First-principles data

Calculations on Mn10Fe10B19 (P1) with r²SCAN yield a volume of 8.4 Å³/atom. With r2SCAN+rVV10, we obtain for Re3Te2S2Cl (P-1) a calculated excess of a free layer's least direct gap over its band gap of 0.14 eV, a depth of a free layer's highest filled level below the vacuum's of 6.54 eV, a step in the vacuum level across a free layer of 0.00 eV, a calculated excess of a free layer's band gap over the crystal's of 0.20 eV and a net moment of a free layer of 0 μB per nm². Calculations on CaCo2Ni3 (P6/mmm) with r²SCAN yield a net magnetic moment of 0.93 μB/atom. Calculations on VReBr6 (R-3) with r2SCAN+U yield a net magnetic moment of 0.00 μB/atom.